Calculated properties

r2SCAN+rVV10 run on C8H2Ag5N5O9 (P-1, triclinic) finished: Ag 4d PDOS per atom integrated over occupied states = 9.8, occupied Ag 4d band center relative to the valence band maximum = -2.47 eV, C 2p PDOS per atom integrated over occupied states = 2.6, occupied C 2p band center relative to the valence band maximum = -4.80 eV, O 2p PDOS per atom integrated over occupied states = 4.5, occupied O 2p band center relative to the valence band maximum = -3.76 eV
r2SCAN meta-GGA run on CaHfO3 (Cmcm, orthorhombic) finished: Hf 5d PDOS per atom integrated over occupied states = 1.8, occupied Hf 5d band center relative to the valence band maximum = -2.81 eV, O 2p PDOS per atom integrated over occupied states = 5.1, occupied O 2p band center relative to the valence band maximum = -1.72 eV
r2SCAN meta-GGA run on Sc8P3OS4 (R-3m) finished: S 3p PDOS per atom integrated over occupied states = 4.8, S 3p-band center vs. E_F (occupied states) = -5.27 eV
r2SCAN meta-GGA run on Sc4CoGa (C2/c) finished: Sc 3d PDOS per atom integrated over occupied states = 1.8, Sc 3d-band center vs. E_F (occupied states) = -1.38 eV, Co 3d PDOS per atom integrated over occupied states = 7.9, Co 3d-band center vs. E_F (occupied states) = -1.92 eV, Ga 4s PDOS per atom integrated over occupied states = 1.3, Ga 4s-band center vs. E_F (occupied states) = -6.29 eV
r2SCAN+U run on Ca2RhPuO6 (P2_1/c, monoclinic) finished: Rh 4d PDOS per atom integrated over occupied states = 7.2, occupied Rh 4d band center relative to the valence band maximum = -2.45 eV, Pu 6d PDOS per atom integrated over occupied states = 1.6, occupied Pu 6d band center relative to the valence band maximum = -4.44 eV, Pu 5f PDOS per atom integrated over occupied states = 4.8, occupied Pu 5f band center relative to the valence band maximum = -2.28 eV
r2SCAN meta-GGA run on CaIr3Si2 (Imma, orthorhombic) finished: Ir 5d PDOS per atom integrated over occupied states = 8.2, Ir 5d-band center vs. E_F (occupied states) = -3.02 eV, Si 3p PDOS per atom integrated over occupied states = 2.9, Si 3p-band center vs. E_F (occupied states) = -4.65 eV
r2SCAN+U+rVV10 run on Tl2MnBr4 (P2_1/m, monoclinic) finished: Tl 6s PDOS per atom integrated over occupied states = 2.0, occupied Tl 6s band center relative to the valence band maximum = -3.47 eV, Tl 6p PDOS per atom integrated over occupied states = 0.8, Mn 3d PDOS per atom integrated over occupied states = 5.2, occupied Mn 3d band center relative to the valence band maximum = -2.94 eV, Br 4p PDOS per atom integrated over occupied states = 5.5
r2SCAN meta-GGA run on Au2ZrSn (I4/mmm, tetragonal) finished: Au 5d PDOS per atom integrated over occupied states = 9.6, Au 5d-band center vs. E_F (occupied states) = -5.11 eV, Zr 4d PDOS per atom integrated over occupied states = 3.2, Zr 4d-band center vs. E_F (occupied states) = -2.74 eV, Sn 5s PDOS per atom integrated over occupied states = 1.5, Sn 5s-band center vs. E_F (occupied states) = -7.89 eV
r2SCAN meta-GGA run on BaPt4Ga4 (P4_2/nmc, tetragonal) finished: Ga 4p PDOS per atom integrated over occupied states = 2.1, Ga 4p-band center vs. E_F (occupied states) = -3.80 eV
r2SCAN meta-GGA run on LaPd3Si (Imma, orthorhombic) finished: La 5d PDOS per atom integrated over occupied states = 1.8, La 5d-band center vs. E_F (occupied states) = -2.95 eV, La 4f PDOS per atom integrated over occupied states = 0.2, La 4f-band center vs. E_F (occupied states) = -2.41 eV, Pd 4d PDOS per atom integrated over occupied states = 9.3, Pd 4d-band center vs. E_F (occupied states) = -3.51 eV
r2SCAN meta-GGA run on YAg2Sn2 (P4/nmm) finished: Sn 5p PDOS per atom integrated over occupied states = 3.1, Sn 5p-band center vs. E_F (occupied states) = -2.97 eV
r2SCAN meta-GGA run on NaMoO3(IO3) (P21) finished: Mo 4d PDOS per atom integrated over occupied states = 3.4, occupied Mo 4d band center relative to the valence band maximum = -4.00 eV, I 5p PDOS per atom integrated over occupied states = 2.3, occupied I 5p band center relative to the valence band maximum = -4.84 eV, O 2p PDOS per atom integrated over occupied states = 4.8, occupied O 2p band center relative to the valence band maximum = -2.21 eV
r2SCAN meta-GGA run on Yb3Pd2Ga9 (Immm, orthorhombic) finished: Yb 5d PDOS per atom integrated over occupied states = 1.9, Yb 5d-band center vs. E_F (occupied states) = -3.77 eV, Yb 4f PDOS per atom integrated over occupied states = 13.7, Yb 4f-band center vs. E_F (occupied states) = -0.28 eV, Pd 4d PDOS per atom integrated over occupied states = 9.2, Pd 4d-band center vs. E_F (occupied states) = -3.51 eV
r2SCAN meta-GGA run on Pb6(BP4O16)(PO4) (P-4) finished: P 3p PDOS per atom integrated over occupied states = 1.1, occupied P 3p band center relative to the valence band maximum = -5.10 eV, O 2p PDOS per atom integrated over occupied states = 5.0, occupied O 2p band center relative to the valence band maximum = -2.89 eV
r2SCAN meta-GGA run on alpha-BaZn2As2 (Pnma) finished: Ba 5p PDOS per atom integrated over occupied states = 6.0, occupied Ba 5p band center relative to the valence band maximum = -13.90 eV, Zn 3d PDOS per atom integrated over occupied states = 10, occupied Zn 3d band center relative to the valence band maximum = -7.52 eV, As 4s PDOS per atom integrated over occupied states = 1.8, occupied As 4s band center relative to the valence band maximum = -10.92 eV
r2SCAN meta-GGA run on Y2TeO6 (P2_1/c, monoclinic) finished: O 2p PDOS per atom integrated over occupied states = 5.0, occupied O 2p band center relative to the valence band maximum = -1.98 eV
r2SCAN meta-GGA run on Zr2CoIr2CuAl2 (P-4m2, tetragonal) finished: Cu 3d PDOS per atom integrated over occupied states = 9.7, Cu 3d-band center vs. E_F (occupied states) = -3.46 eV, Al 3p PDOS per atom integrated over occupied states = 2.5, Al 3p-band center vs. E_F (occupied states) = -3.55 eV
r2SCAN+U run on Ba3Cr2TaO9 (Ama2, orthorhombic) finished: O 2p PDOS per atom integrated over occupied states = 5.1, occupied O 2p band center relative to the valence band maximum = -2.96 eV
r2SCAN+rVV10 run on Tl2AgU2Se6 (C2/m, monoclinic) finished: U 5f PDOS per atom integrated over occupied states = 2.8, U 5f-band center vs. E_F (occupied states) = -1.18 eV, Se 4p PDOS per atom integrated over occupied states = 4.4, Se 4p-band center vs. E_F (occupied states) = -2.64 eV
r2SCAN meta-GGA run on Ba2Au2Sn (C2/c) finished: Sn 5p PDOS per atom integrated over occupied states = 3.8, Sn 5p-band center vs. E_F (occupied states) = -1.90 eV
r2SCAN meta-GGA run on HfZrO (P2_1/c, monoclinic) finished: Hf 5d PDOS per atom integrated over occupied states = 2.7, Hf 5d-band center vs. E_F (occupied states) = -2.30 eV, Zr 4d PDOS per atom integrated over occupied states = 2.9, Zr 4d-band center vs. E_F (occupied states) = -2.10 eV, O 2p PDOS per atom integrated over occupied states = 4.8, O 2p-band center vs. E_F (occupied states) = -7.20 eV
r2SCAN meta-GGA run on LiLaMg2Ge2 (P-3m1) finished: Ge 4p PDOS per atom integrated over occupied states = 3.9, Ge 4p-band center vs. E_F (occupied states) = -2.20 eV
r2SCAN meta-GGA run on Ba2Cu3 (R-3m) finished: Ba 5p PDOS per atom integrated over occupied states = 6.0, Ba 5p-band center vs. E_F (occupied states) = -13.96 eV, Cu 3d PDOS per atom integrated over occupied states = 9.9, Cu 3d-band center vs. E_F (occupied states) = -2.79 eV
r2SCAN meta-GGA run on SrPdO2 (Cmme, orthorhombic) finished: Pd 4d PDOS per atom integrated over occupied states = 8.6, Pd 4d-band center vs. E_F (occupied states) = -2.64 eV, O 2p PDOS per atom integrated over occupied states = 5.1, O 2p-band center vs. E_F (occupied states) = -3.18 eV
r2SCAN meta-GGA run on Ho2SiO4Se (Pbcm) finished: Ho 5d PDOS per atom integrated over occupied states = 1.3, occupied Ho 5d band center relative to the valence band maximum = -4.77 eV, Si 3p PDOS per atom integrated over occupied states = 0.8, occupied Si 3p band center relative to the valence band maximum = -7.02 eV, O 2p PDOS per atom integrated over occupied states = 5.0, occupied O 2p band center relative to the valence band maximum = -5.43 eV
r2SCAN+rVV10 run on C18H20Cl6N2O2Pt (P-1) finished: C 2p PDOS per atom integrated over occupied states = 2.8, occupied C 2p band center relative to the valence band maximum = -4.61 eV, O 2p PDOS per atom integrated over occupied states = 5.0, occupied O 2p band center relative to the valence band maximum = -3.85 eV, Cl 3p PDOS per atom integrated over occupied states = 5.4, occupied Cl 3p band center relative to the valence band maximum = -1.47 eV
r2SCAN meta-GGA run on Mg2Cu3P (P63/mmc) finished: Cu 3d PDOS per atom integrated over occupied states = 9.8, Cu 3d-band center vs. E_F (occupied states) = -3.91 eV, P 3p PDOS per atom integrated over occupied states = 4.5, P 3p-band center vs. E_F (occupied states) = -4.86 eV
r2SCAN+rVV10 run on C18H16Br2N4 (P2_1/c, monoclinic) finished: C 2p PDOS per atom integrated over occupied states = 2.8, occupied C 2p band center relative to the valence band maximum = -5.08 eV, H 1s PDOS per atom integrated over occupied states = 0.7, occupied H 1s band center relative to the valence band maximum = -5.71 eV, N 2p PDOS per atom integrated over occupied states = 3.3, occupied N 2p band center relative to the valence band maximum = -3.74 eV
r2SCAN meta-GGA run on LaRhTeO6 (P-31c, trigonal) finished: Te 5s PDOS per atom integrated over occupied states = 0.8, occupied Te 5s band center relative to the valence band maximum = -10.28 eV, Te 5p PDOS per atom integrated over occupied states = 1.2, occupied Te 5p band center relative to the valence band maximum = -6.56 eV, O 2p PDOS per atom integrated over occupied states = 4.9, occupied O 2p band center relative to the valence band maximum = -3.75 eV
r2SCAN+rVV10 run on CsPaI6 (R-3m, rhombohedral) finished: Cs 5p PDOS per atom integrated over occupied states = 6.0, occupied Cs 5p band center relative to the valence band maximum = -8.00 eV, Pa 6d PDOS per atom integrated over occupied states = 2.8, Pa 5f PDOS per atom integrated over occupied states = 1.7, occupied Pa 5f band center relative to the valence band maximum = -1.28 eV, I 5p PDOS per atom integrated over occupied states = 5.2
r2SCAN meta-GGA run on LaAg3In2 (Cmmm, orthorhombic) finished: La 5d PDOS per atom integrated over occupied states = 2.2, La 5d-band center vs. E_F (occupied states) = -1.94 eV, La 4f PDOS per atom integrated over occupied states = 0.1, La 4f-band center vs. E_F (occupied states) = -1.58 eV, Ag 4d PDOS per atom integrated over occupied states = 9.8, Ag 4d-band center vs. E_F (occupied states) = -5.12 eV
r2SCAN meta-GGA run on Mg5AgAu4 (P4/mmm, tetragonal) finished: Ag 4d PDOS per atom integrated over occupied states = 9.9, Ag 4d-band center vs. E_F (occupied states) = -5.40 eV, Au 5d PDOS per atom integrated over occupied states = 9.8, Au 5d-band center vs. E_F (occupied states) = -5.09 eV